DFT results

With HSE06 hybrid DFT, we obtain for orthorhombic AgC2N3 (#62) (pressurized to 4 GPa) a calculated energy band gap of 4.76 eV.
With HSE06 hybrid DFT, we obtain for trigonal InScPt2Ga2 (#164) (pressurized to 7.5 GPa) a calculated energy band gap of 0.00 eV.
With HSE06 hybrid DFT, we obtain for hexagonal V3Al (#194) a mean density of states in a window of roughly ±0.2 eV centred on E_F of 0.656 states/eV per atom.
With DFT (PBEsol), we obtain for tetragonal Hf2Pd2GaBi (#115) an elastic constant C33 of 190.9 GPa, an elastic constant C44 of 60.93 GPa, a Voigt-Reuss-Hill Poisson ratio ν_VRH of 0.321, an aggregate compressional wave velocity V_P of 4.192 km/s, a S-wave velocity of the polycrystalline material of 2.154 km/s and a θ_D from the mean sound velocity of 263.5 K.
With MACE-MPA-0 (machine-learned potential), we obtain for tetragonal NbRuCu (#107) a polycrystalline shear modulus in the Voigt-Reuss-Hill approximation of 66.04 GPa, a modulus of elasticity (Hill average) of 176.0 GPa, an elastic constant C11 of 212.1 GPa, an elastic constant C12 of 173.4 GPa, an elastic constant C13 of 120.7 GPa and an elastic constant C33 of 331.8 GPa.
Calculations on tetragonal Gd2CuO4 (#139) with r2SCAN-L yield a mean density of states in a window of roughly ±0.2 eV centred on E_F of 0.102 states/eV per atom, a spin polarization near the Fermi level of 3.30 % and a maximum local spin moment of 6.730 μB.
Calculations on tetragonal HfZrSi2 (#123) (+1% [100] uniaxial strain) with SCAN yield a mean density of states in a window of roughly ±0.2 eV centred on E_F of 0.216 states/eV per atom, an average Fermi velocity of 4.104 10⁵ m/s, an E_strain of 0.570 meV per atom and a uniaxial stress (tension positive) of 0.840 GPa.
With MS2, we obtain for HfTaSnS6 (P3m1) (on the lattice of HfTaSnSe6) a mean density of states in a window of roughly ±0.2 eV centred on E_F of 0.293 states/eV per atom.
With HSE06 hybrid DFT, we obtain for cubic TaSn (#216) a mean density of states in a window of roughly ±0.2 eV centred on E_F of 0.598 states/eV per atom and an average Fermi velocity of 4.936 10⁵ m/s.
With r2SCAN meta-GGA, we obtain for monoclinic MoPt2Se4STe (#8) a mean density of states in a window of roughly ±0.2 eV centred on E_F of 0.319 states/eV per atom.
With HSE06 hybrid DFT, we obtain for Au3TaS3Te (R3m) a V/N of 27.4 Å3/atom.
Calculations on Mg2ZnAs2 (Ibam) with PET-OMat-S (machine-learned potential) (remark: without LO-TO splitting) yield a highest optical phonon frequency at Γ of 236 1/cm.
With PET-OMat-S (machine-learned potential), we obtain for rhombohedral GeSb2Te4 (#166) (under biaxial strain of +1.5% in the (0001) plane) a V/N of 30.2 Å3/atom.
Calculations on NiTiO3 (R32) (-1.5% biaxial strain in the (0001) plane) with r2SCAN meta-GGA (remark: not the ground state) yield an a-axis lattice constant of 4.928 Å, a cell length c of 28.02 Å, a density of 5.226 g/cm3, an avg. NN distance r_NN of 1.945 Å, a minimum distance from O to its nearest neighbors of 1.924 Å and a maximum distance from O to its first-shell neighbors of 2.121 Å. In experiments on unstrained NiTiO3 (hexagonal, R-3), the density is 5 g/cm³ (298 K).
Calculations on hexagonal Zr2Cr2AlC3 (#194) with MACE-MPA-0 (machine-learned potential) yield a polycrystalline shear modulus in the Voigt-Reuss-Hill approximation of 108.7 GPa, a modulus of elasticity (Hill average) of 270.6 GPa, an elastic constant C11 of 342.0 GPa, an elastic constant C12 of 113.8 GPa, an elastic constant C13 of 122.4 GPa and an elastic constant C33 of 220.3 GPa.
With MACE-MPA-0 (machine-learned potential), we obtain for triclinic Be2Ge2PSbAs2 (#1) (ordered P1 structure with 58% unlike-atom pairs) a V/N of 20.8 Å3/atom.
With HSE06 hybrid DFT, we obtain for tetragonal AgIn2AsS2 (#119) a calculated direct band gap of 0.807 eV and an orientationally averaged effective hole mass (harmonic average) of 0.225 m₀.
With DFT (PBEsol), we obtain for tetragonal Hf5Pt3 (#123) a mean density of states in a window of roughly ±0.2 eV centred on E_F of 0.664 states/eV per atom.
With PBEsol+D3(BJ), we obtain for orthorhombic Sn3S (#25) (remark: doubtful) a mean density of states in a window of roughly ±0.2 eV centred on E_F of 0.408 states/eV per atom and an average Fermi velocity of 6.788 10⁵ m/s.
Calculations on orthorhombic GaSc2N3 (#63) (ordered Cmcm structure with 22% unlike-atom pairs) with DFT (PBEsol) yield a V/N of 12.4 Å3/atom.
With DFT (PBEsol), we obtain for orthorhombic CaAuGe2 (#63) a V/N of 21.0 Å3/atom.
Calculations on TlZnSbBr6 (P312) with DFT (PBEsol) yield a ΔH_f of -0.85 eV/atom.
Calculations on orthorhombic Hf2C3 (#63) with DFT-LDA yield a calculated energy band gap of 0.00 eV.
Calculations on hexagonal MoPt5 (#189) with PBEsol+SOC yield a mean density of states in a window of roughly ±0.2 eV centred on E_F of 1.119 states/eV per atom.